{"formula": "GaN(0001) with three F for every four top Ga atoms and adsorbed HBr", "case": "coverage 0.95 per nm², reacted: split into Br (on Ga) and H (on F), 1 Br-H bond opened", "xc": "r2SCAN+rVV10", "remark": "the slab has an unscreened polarization field", "shortest Br-Ga bond length between adsorbate and surface [Å]": 2.57, "shortest H-F bond length between adsorbate and surface [Å]": 1.05}